According to harmonic transition-state theory on r2SCAN+rVV10//rev-vdW-DF2, the bond scission of adsorbed Ta(CH3O)3 that gives Ta(CH3O)2* and CH3O* on the Al-terminated (110) surface of Al3Ta (remark: the same calculation in rev-vdW-DF2 missed its lab check on barriers) has a log10 of the forward rate coefficient in s⁻¹ at 200 °C of 4.3, a log10 of the forward rate coefficient in s⁻¹ at 300 °C of 5.9, a log10 of the forward rate coefficient in s⁻¹ at 400 °C of 7.0 and a log10 of the reverse rate coefficient in s⁻¹ per surface site at 300 °C, for unit coverages of the reacting species of 8.4. At the ωB97M-V//ωB97X-D3(BJ) level, gaseous BiBr2 (name: bismuth dibromide) (remark: not checked against measurements) shows a vertical IP of 8.22 eV, an adiabatic ionisation potential (AIP) of 8.16 eV, a vertical EA of 2.13 eV, an EA_adiab of 2.48 eV and an anion VDE of 3.56 eV.